First-principles data

## RbY$_{2}$TlSe$_{4}$ (space group P-6m2), ε$_{biax}$ = +2% in the (11-20) plane
PBEsol results
volume per atom: 29 Å³ per atom

## W$_{2}$Ta$_{3}$C$_{5}$ (space group R-3m)
TM results
remark: doubtful: it includes the strain energy of another functional's geometry
formation energy: -0.3 eV atom⁻¹